Calculations on LiAlI4 (space group P-4m2) with PET-OMat-S+D3(BJ) (machine-learned potential) yield an atomic volume of 33.1 Å³ per atom. With PET-OMat-S (machine-learned potential), we obtain for TiMo (space group Cmmm) (at 8 GPa) an atomic volume of 15.3 Å³ per atom. With GFN1-xTB (tight binding), we obtain for SiGe (space group #44) (biaxially strained by -1.5% in the (001) plane) an atomic volume of 23.9 Å³ per atom. Calculations on Ti9Nb (space group P-6m2) (-3% uniaxial strain along [0001]) with PBEsol yield an atomic volume of 16.6 Å³ per atom. Calculations on HfCrAs$_4$ (space group #8) with PBEsol yield an atomic volume of 17.1 Å³ per atom. Calculations on CuMn2BiTe4 (space group Cm) (+4.5% biaxial strain in the (010) plane) with MACE-MPA-0+D3(BJ) (machine-learned potential) (remark: doubtful: it relaxed to a cell whose proportions differ from the given one's by over 8%) yield an atomic volume of 31.0 Å³ per atom. With optB86b-vdW, we obtain for WMoN2 (space group Pmc21) (+3% biaxial strain in the (100) plane) an atomic volume of 10.5 Å³ per atom. With PBEsol, we obtain for ScGa$_2$AlN$_4$ (space group #156) an atomic volume of 11.8 Å³ per atom. Calculations on Sr2TiSnO6 (space group P4/mmm) with PBE yield an atomic volume of 13.2 Å³ per atom. With revPBE, we obtain for InGa$_2$P$_2$As (space group #44) an atomic volume of 24.5 Å³ per atom. Calculations on GeSi$_3$ (space group #160) (biaxially strained by +1.5% in the (0001) plane) with PET-OMat-S (machine-learned potential) yield an atomic volume of 21.7 Å³ per atom. With PBE, we obtain for ZrFe$_4$As$_2$ (space group #136) an atomic volume of 13.6 Å³ per atom.